Cu<sub>2</sub>AgZn (space group P4/mmm, no. 123)
functional: rMS-RPBEl
volume: 13.5 Å³ per atom